Simulation summary

We ran DD-PBE0 on interstitial H in amorphous In-Hf-Zn-O with an In:Hf:Zn atomic ratio of 3:1:2 (145-atom supercell, sample 6, EF at the CBM, referenced to ½H2) (remark: a learned potential made the glass; not checked against measurements; includes a lasting rearrangement of the glass) and found that its lowest formation energy over all sites for a hydroxyl next to two trapped electrons at charge -1 is -1.16 eV.
We ran HSE06 (relaxed in HSE06) on H at an interstitial site in amorphous In-Sn oxide (In:Sn = 5:1 at. ratio) (155-atom supercell, sample 2, EF at the CBM, referenced to ½H2) (remark: a learned potential made the glass; not checked against measurements; includes a lasting rearrangement of the glass) and found that its lowest formation energy over all sites for a hydroxyl next to two trapped electrons at charge -1 is 0.19 eV.
When interstitial H in amorphous In-Sn-Zn oxide (In:Sn:Zn = 1:1:1) (150-atom sample no. 6, Fermi level at the conduction band minimum, against ½H2) is calculated with DD-PBE0 (remark: a learned potential made the glass; not checked against measurements), the formation energy E^f[X^q] of the lowest-energy site, q = +1 is -1.11 eV, the E_form at the most stable site (q = -1, hydride only for q = -1) is 0.98 eV and the lowest formation energy over all sites for a hydroxyl next to two trapped electrons at charge -1 is -0.01 eV.
We ran r2SCAN on H at an interstitial site in amorphous In-W oxide (In:W = 14:1 at. ratio) (156-atom supercell, sample 3, EF at the CBM, referenced to ½H2) (remark: a learned potential made the glass; not checked against measurements) and found that its formation energy E^f[X^q] of the lowest-energy site, q = +1 is -1.64 eV and its E_form at the most stable site (q = -1, hydride only for q = -1) is 1.13 eV.